Computed values

crystal, symmetry, theory, average Bader charge of Hf [e], average Bader charge of Zr [e], average Bader charge of C [e]
HfZr2C3, C2/m, DFT (r2SCAN), 2.05, 2.01, -2.02